Calculated properties

PBEsol gives In3P2As (space group I-4m2) (remark: doubtful: the gap is so narrow that the bands may be inverted) a hole mass (harmonic mean over directions) of 0.057 m_e.
PBEsol predicts that ordered Cd₀.₇₅Zn₀.₂₅Te₀.₅S₀.₅ (space group Cmm2) has a hole mass (harmonic mean over directions) of 0.179 m_e, a shear modulus (Hill average) of 17.65 GPa, a Young's modulus (Hill average) of 47.64 GPa, a highest zone-centre vibration of the computed cell of 259.7 cm⁻¹, an energy of mixing from Cd3ZnTe4 and Cd3ZnS4 in the P-43m structure of 41.63 meV/atom and a Poisson's ratio (Hill average) of 0.349.
r2SCAN gives Sc2GeSiO7 (space group Cm) (remark: doubtful) a hole mass (harmonic mean over directions) of 3.002 m_e.
PBE+D3(BJ) gives a two-dimensional (2D) nanosheet of Nb₂SeS₃Br₄ (space group Cm) (thickness 1 layer) (remark: doubtful) a hole mass (harmonic mean over directions) of 2.155 m_e.
PBE gives YSc₂Al₃N₆ (space group Cm) a hole mass (harmonic mean over directions) of 0.690 m_e and a highest zone-centre vibration of the computed cell of 728.5 cm⁻¹.
LDA gives WSeTe (space group Pnnm) (remark: doubtful) a hole mass (harmonic mean over directions) of 1.155 m_e.
LDA (VWN) gives a two-dimensional (2D) nanosheet of tetradymite-type Bi₂Se₂Te (thickness 1 layer) a hole mass (harmonic mean over directions) of 0.669 m_e.
PBE predicts that ordered Ba₀.₂₅Sr₀.₇₅S (space group Pm3̄m) has a hole mass (harmonic mean over directions) of 0.545 m_e, a shear modulus (Hill average) of 29.80 GPa, a Young's modulus (Hill average) of 73.66 GPa, a highest zone-centre vibration of the computed cell of 221.8 cm⁻¹, an energy of mixing from SrS and BaS in the Fm-3m structure of 29.03 meV/atom and a Poisson's ratio (Hill average) of 0.236.
PBE predicts that Mg4Ti2SiGeO12 (space group R3) has a hole mass (harmonic mean over directions) of 1.640 m_e, a shear modulus (Hill average) of 88.65 GPa, a Young's modulus (Hill average) of 226.2 GPa, an elastic constant C11 of 331.6 GPa, an elastic constant C12 of 137.8 GPa and an elastic constant C13 of 79.78 GPa.
r2SCAN+D3(BJ) gives a two-dimensional (2D) nanosheet of 2H-WSSe (3-layer) a hole mass (harmonic mean over directions) of 1.087 m_e.
PBE gives Sn4Se7S (space group R3m) (remark: doubtful: the gap is so narrow that the bands may be inverted) a hole mass (harmonic mean over directions) of 0.610 m_e.
LDA gives Cs₈Mg₄SbAs₃I₄ (space group P1) (remark: doubtful) a hole mass (harmonic mean over directions) of 1.339 m_e.
PBEsol predicts that InScAlN₃ (space group Cm) has a hole mass (harmonic mean over directions) of 0.684 m_e.
PBE predicts that Ca₄As₂Se (space group P6̄m2) has a hole mass (harmonic mean over directions) of 0.446 m_e.
r2SCAN predicts that a sheet of Pt2SeSTe2 (remark: doubtful) has a hole mass (harmonic mean over directions) of 1.171 m_e.
PBE gives Ga₂AlPAs₂ (space group Imm2) a hole mass (harmonic mean over directions) of 0.154 m_e, a shear modulus (Hill average) of 43.16 GPa, a Young's modulus (Hill average) of 106.9 GPa, a Poisson's ratio (Hill average) of 0.238 and a Vickers hardness (empirical estimate) of 6.518 GPa.
PBE+D3 gives LuInGaAlO6 (space group Cm) a hole mass (harmonic mean over directions) of 2.259 m_e.
PBEsol predicts that NaSc2AgO4 (space group C2/m) has a hole mass (harmonic mean over directions) of 1.813 m_e, a shear modulus (Hill average) of 39.74 GPa and a Young's modulus (Hill average) of 105.5 GPa.
LDA gives CdMg₃Zn₂O₆ (space group P1) a hole mass (harmonic mean over directions) of 0.939 m_e.
r2SCAN+D3(BJ) predicts that ordered Hf₀.₅Zr₀.₅SnS₄ (space group Pm) has a hole mass (harmonic mean over directions) of 0.780 m_e.
PBEsol gives ordered PbS₀.₆Se₀.₂Te₀.₂ (space group R3m) (remark: doubtful: the gap is so narrow that the bands may be inverted) a hole mass (harmonic mean over directions) of 0.107 m_e.
PBE predicts that YInAlGaO₆ (space group R3) has a hole mass (harmonic mean over directions) of 2.197 m_e.
PBE+D3(BJ) predicts that a two-dimensional (2D) nanosheet of γ-indium monoselenide (thickness 1 layer) has a hole mass (harmonic mean over directions) of 4.072 m_e.
rev-vdW-DF2 predicts that SnPt₂S₆ (space group C2/m) (remark: doubtful) has a hole mass (harmonic mean over directions) of 1.433 m_e.